Calculated properties

compound & case & method & remark & result \\
\hline
α-cristobalite SiO₂(101) slab terminated by 4.9 single Si–OH groups per nm² of surface & etch step (*CH2)SiF(CH3)2 + HF(g) → *CH3 + SiF2(CH3)2(g) (HF breaking the last Si-C back bond), 1.63 nm² cell & HSE06-D3(BJ)//r2SCAN+rVV10 with a ωB97M-V cluster correction & r2SCAN+rVV10 missed its lab check on barriers & reaction barrier measured from the adsorbed initial state 1.66 eV; E(TS) − E(separated reactants) 1.33 eV; transition-state energy relative to the adsorbed products 2.83 eV \\
(2×1) Ge(100) with one hydrogen atom chemisorbed on each atom of the surface dimers & etch step Br2(g) → Br (on a further H) + Br (on the site's own Ge and its neighbour Ge), with the surface's Ge-Ge (the named bond) and Ge-H parted, which frees HBr (the first reaction of Br2 near the Ge-Ge dimer bond of (*Ge)2(*GeH)GeBr), 1.28 nm² cell & rev-vdW-DF2//r2SCAN+rVV10 & r2SCAN+rVV10 missed its lab check on barriers; another bond may react more easily & reaction barrier measured from the adsorbed initial state 0.24 eV; E(TS) − E(separated reactants) -0.23 eV; activation energy of the reverse reaction 1.08 eV \\
Si(111) with a monolayer of H (one on each outermost Si atom) & etch step (*Si)3Si• + C2F6(g) → (*Si)3SiF + CF3(CF2)(g) (the dangling bond taking F from C2F6), 1.15 nm² cell & RPBE//r2SCAN+rVV10 & r2SCAN+rVV10 missed its lab check on barriers; semilocal DFT tends to lower or remove radicals' barriers & reaction barrier measured from the adsorbed initial state 1.02 eV; E(TS) − E(separated reactants) 1.06 eV; transition-state energy relative to the adsorbed products 1.47 eV; ΔE_overall (maximum of later-state minus earlier-state energy, incl. desorption) 1.06 eV \\